Simulation summary

Sc2CdC (P63/mmc)
functional: DFT-r2SCAN
bulk modulus: 78 GPa

Ca2MnCo3Si4 (C222)
functional: DFT-r2SCAN
bulk modulus: 110 GPa